{"formula": "SnSi7Ge8", "sg": "Cm", "case": "+2.4% biaxial strain in the (100) plane", "xc": "GGA-PBE", "energy relative to the unstrained cell [meV/atom]": 13.00, "mean in-plane stress, positive in tension [GPa]": 3.627}
{"formula": "AlB2-type lutetium diboride", "sg": "P6/mmm, #191", "case": "-1% biaxial strain in the (0001) plane", "xc": "PET-MAD-S 1.6 (machine-learned potential)", "energy relative to the unstrained cell [meV/atom]": 2.384, "mean in-plane stress, positive in tension [GPa]": -3.533}
{"formula": "tetradymite-type Sb2SeTe2", "sg": "R-3m", "case": "+3% biaxial strain in the (0001) plane, other dimensions held", "xc": "MACE-MPA-0+D3(BJ) (machine-learned potential)", "energy relative to the unstrained cell [meV/atom]": 14.20, "mean in-plane stress, positive in tension [GPa]": 2.380}
{"formula": "Rb5CuSe3", "sg": "P-62m", "case": "+2% biaxial strain in the (11-20) plane", "xc": "GGA-PBE", "energy relative to the unstrained cell [meV/atom]": 1.679, "mean in-plane stress, positive in tension [GPa]": 0.318}
{"formula": "hexagonal diamond silicon", "sg": "P63/mmc, #194", "case": "+0.5% uniaxial strain along [1-100]", "xc": "GGA-PBEsol", "energy relative to the unstrained cell [meV/atom]": 0.243, "uniaxial stress, positive in tension [GPa]": 0.829}
{"formula": "rhombohedral Al3As2Ga2P3", "sg": "R3m, #160", "case": "+0.75% uniaxial strain along [0001]", "xc": "GGA-PBE", "energy relative to the unstrained cell [meV/atom]": 0.498, "uniaxial stress, positive in tension [GPa]": 1.021}
{"formula": "BiSbTe3", "case": "sheet, +3% biaxial strain in its plane", "xc": "GGA-PBEsol", "energy relative to the unstrained cell [meV/atom]": 12.51, "mean in-plane stress, positive in tension [N/m]": 1.986}
{"formula": "orthorhombic B2CoFe", "sg": "Pmc21, #26", "case": "+2.4% uniaxial strain along [001]", "xc": "MACE-MPA-0 (machine-learned potential)", "energy relative to the unstrained cell [meV/atom]": 3.498, "uniaxial stress, positive in tension [GPa]": 5.883}
{"formula": "Al2NP", "sg": "P3m1", "case": "+2.25% shear strain between [0001] and [1-100]", "xc": "r²SCAN+D3(BJ)", "energy relative to the unstrained cell [meV/atom]": 1.313, "shear stress [GPa]": 1.262}
{"formula": "cubic strontium titanate", "sg": "Pm-3m, #221", "case": "-1% biaxial strain in the (111) plane", "xc": "RPBE", "energy relative to the unstrained cell [meV/atom]": 2.705, "mean in-plane stress, positive in tension [GPa]": -3.589}
{"formula": "trigonal CdMgO4Zn2", "sg": "P3m1, #156", "case": "-1% biaxial strain in the (0001) plane", "xc": "PET-OMAD-S (machine-learned potential)", "energy relative to the unstrained cell [meV/atom]": 1.383, "mean in-plane stress, positive in tension [GPa]": -1.758}
{"formula": "orthorhombic GePd2Si", "sg": "Pmn21, #31", "case": "-0.75% biaxial strain in the (001) plane", "xc": "MACE-MPA-0 (machine-learned potential)", "energy relative to the unstrained cell [meV/atom]": 0.889, "mean in-plane stress, positive in tension [GPa]": -1.238}
{"formula": "MnN2O6", "sg": "Pa-3", "case": "+2% uniaxial strain along [111]", "xc": "PET-OMat-S (machine-learned potential)", "energy relative to the unstrained cell [meV/atom]": 0.762, "uniaxial stress, positive in tension [GPa]": 0.927}
{"formula": "hexagonal GaLuO3", "sg": "P63/mmc, #194", "case": "-0.8% biaxial strain in the (11-20) plane", "xc": "PET-MAD-S 1.6 (machine-learned potential)", "energy relative to the unstrained cell [meV/atom]": 1.357, "mean in-plane stress, positive in tension [GPa]": -2.271}
{"formula": "BrIn2P", "case": "2D sheet, +1.2% biaxial strain in its plane", "xc": "GGA-PBEsol", "energy relative to the unstrained cell [meV/atom]": 1.951, "mean in-plane stress, positive in tension [N/m]": 1.021}
{"formula": "rhombohedral AlInO3", "sg": "R3m, #160", "case": "-0.75% biaxial strain in the (10-10) plane", "xc": "GGA-PBE", "energy relative to the unstrained cell [meV/atom]": 1.302, "mean in-plane stress, positive in tension [GPa]": -2.236}